Calculated properties

| crystal | space group | system | functional | remark | result |
|---|---|---|---|---|---|
| PtCu | P4/mmm | - | PET-OMat-S (machine-learned potential) | - | lowest optical-branch frequency at the BZ center (negative for an imaginary mode) 155.7 1/cm |
| Li2NbTaO6 | R-3 | R-3 order with 100% unlike pairs | PBE | - | density 5.544 g cm⁻³; nearest-neighbor distance averaged over all atoms 1.960 angstrom; lattice constant a 5.250 angstrom; length of lattice vector c 28.89 angstrom |
| AlIn5As6 | Cm | - | PBE+D3(BJ) | doubtful: the gap is so narrow that the bands may be crossed or inverted | calculated smallest valence-to-conduction band gap at the same k-point 0.056 eV |
| hedenbergite (CaFeSi2O6) | - | [001] axis strained uniaxially by -1.5% | PBEsol+U | - | total magnetic moment per atom 0.40 μB/atom |
| GdCu4Ga4Al4 | I4/mmm | - | PBE+U | - | max. atomic spin moment ms 6.930 Bohr magnetons |
| In5P2As3 | Imm2 | +2% biaxial (010) strain at constant perpendicular cell length | PET-MAD-S 1.6 (machine-learned potential) | - | strain energy 9.216 meV atom⁻¹; average in-plane stress (σxx + σyy)/2 (tensile > 0) 2.583 GPa |
| Co3Al | P-3m1 | - | SevenNet-0 (machine-learned potential) | - | average volume per atom 11.8 Å^3/atom |
| Hf2ZrS6 | R-3 | +1% biaxial strain in the (0001) plane | SevenNet-0+D3(BJ) (machine-learned potential) | without LO-TO splitting | maximum zone-center phonon frequency (no LO-TO splitting) 335 1/cm |
| BaSrMo2O6 | P4/mmm | -3.6% biaxial strain in the (001) plane | PW91 | - | calculated bandgap energy 0.00 eV |
| Ga2SbBr | R-3m | - | PBE | - | average volume per atom 27.6 Å^3/atom |
| TlBi2 | P6/mmm | - | PBEsol | - | c-axis resistivity–mean free path product 8.177 10⁻¹⁶ Ω m² |
| CuAlCl4 | P2/m | +1.2% uniaxial strain along [100] | PBE+D3(BJ) | - | longest Cu–X distance (X = first-shell neighbor) 2.626 angstrom; mean strain normal to the load axis -0.054 % |
| Al3GaP4 | P-43m | uniaxial ε_[001] = +1.5%, ε⊥ = 0 | PBE | - | calculated smallest valence-to-conduction band gap at the same k-point 1.635 eV |
| SrAl2ZrO6 | P4/mmm | - | revTPSS | - | calculated smallest valence-to-conduction band gap at the same k-point 2.373 eV |
| Mo2Co | Fm-3m | - | PBE | not the ground state; doubtful | max. atomic spin moment ms 0.314 Bohr magnetons |
| zirconium disulfide (ZrS2) | P-3m1 | (0001) plane strained biaxially by -1% | LDA | - | hole conductivity effective mass (directional harmonic mean) 0.562 m₀ |
| MoSTe | R3m | - | PET-OMat-S+D3(BJ) (machine-learned potential) | - | lowest optical-branch frequency at the BZ center (negative for an imaginary mode) 162.2 1/cm |
| PtNi4Zn5 | C2/m | - | PET-OMat-S (machine-learned potential) | - | average volume per atom 12.6 Å^3/atom |
| MnSnBi | Fmmm | (010) plane strained biaxially by -1.5% | PBE | - | lattice constant a 5.535 angstrom; lattice constant b 9.915 angstrom; length of lattice vector c 9.728 angstrom; density 9.521 g cm⁻³; nearest-neighbor distance averaged over all atoms 2.886 angstrom; distance from manganese to the closest atom in its first coordination shell 2.767 angstrom |
| AlBAs2 | C2/m | - | r2SCAN+rVV10 | - | near-Fermi-level density of states (DOS, window half-width ≈ 0.2 eV) 0.079 states/eV per atom |
| HfMo5CN5 | P3m1 | (0001) plane strained biaxially by -1.5% | PBEsol | - | calculated bandgap energy 0.00 eV |
| KRbInCuCl6 | F-43m | - | r2SCANh | - | calculated bandgap energy 0.90 eV |
| ScAlN2 | P3m1 | - | PET-OMat-S (machine-learned potential) | - | average volume per atom 12.6 Å^3/atom |
| TiSn2S5Se | P3m1 | lattice fixed to that of HfSn2S5Se | PBE | - | hole conductivity effective mass (directional harmonic mean) 0.724 m₀ |